[N12] hexagonal CrMo2WN4 (space group #187), point defect C_N (next to 3 Mo and 3 W), 1 in 16: density of states N(E) averaged over approximately EF ± 0.4 eV = 0.552 states/eV per atom
[HSE06] trigonal MoNb2ZrN4 (space group #156), (11-20) slab, 4.5 Å film: theoretical band-gap energy = 0.00 eV
[HSE06] monoclinic Sc4Fe2SiGe3 (space group #8): magnetic moment per atom = 0.46 μB per atom
[vdW-DF2] orthorhombic In5N2PAs2 (space group #44): density of states N(E) averaged over approximately EF ± 0.4 eV = 0.053 states/eV per atom
[r2SCAN+SOC] MgZn7Se2Te6 (space group Cm), B substituting for Zn (site 6 of 7), 1 in 14 (remark: doubtful: it includes the strain energy of another functional's geometry): substitution energy E_sub = 3.89 eV
[GGA-PBEsol] WTa3Se8, neutral point defect V_Se (site 3 of 4) in a sheet, 36-atom cell: density of states N(E) averaged over approximately EF ± 0.4 eV = 0.499 states/eV per atom
[HSE06+D3] trigonal GaHgTeI (space group #156), atomically thin sheet, 1 layer: electron effective mass = 0.14 mₑ
[GGA-PBEsol] HgSe, neutral point defect V_Hg in a sheet, 32-atom cell: IP = 5.30 eV
[GGA-PBEsol] HfTe4 (space group P4/mcc), (110) surface, 13.8 Å film: surface formation energy = 0.25 J/m²
[LDA] orthorhombic Al2Ru3Ti (space group #65), (010) slab, 19.0 Å film (remark: doubtful: it includes the strain energy of another functional's geometry): surface formation energy = 2.56 J/m²
[GGA-PBEsol] orthorhombic InAl3Zr8 (space group #44): bulk modulus B0 = 110 GPa
[LDA] Ni3Al (space group P63/mmc), neutral Ni vacancy, 24-atom cell: density of states N(E) averaged over approximately EF ± 0.4 eV = 1.060 states/eV per atom, spin polarization near the Fermi level = -15.54 %, maximum spin magnetic moment on a single atom = 0.162 Bohr magnetons
[WC] BaAuSn (space group P-6m2), (11-20) surface, 4.9 Å film (remark: doubtful): density of states N(E) averaged over approximately EF ± 0.2 eV = 0.470 states/eV per atom
[HSE06] Cs4CrTe4 (space group I-42m), (110) surface, 5.3 Å film: magnetic moment per atom = 0.22 μB per atom
[HSE06] monoclinic Al2In3N3As2 (space group #8), neutral point defect V_In (site 2 of 3), 30-atom cell, from the pure elements (remark: doubtful: it includes the strain energy of another functional's geometry): formation energy = 4.24 eV
[PET-OMat-S (machine-learned potential)] tetragonal Ni2NbSi2 (space group #139): bulk modulus B0 = 190 GPa